Computed values

| Formula | Space group | System | Functional | Result |
|---|---|---|---|---|
| ZrC | Fm-3m, #225 | Pd_{Zr} | r2SCAN | Bader charge of Pd 0.41 e; magnetic moment of Pd 0 μB; relaxation volume -3.9 Å³; shortest Pd-C distance 2.37 Å |
| Cu | Fm-3m, #225 | cleavage along a (100) plane doped with Pd at Cu sites, 3.92 Pd atoms/nm² (1 per 4 primitive in-plane cells), charge-neutral supercell, cleavage plane between atomic layers 1.79 Å apart, Pd in the crystal prior to cleavage | r2SCAN | Bader charge of Pd -0.41 e; shortest Pd-Cu distance 2.527 Å; expansion normal to the sheet 0.15 Å |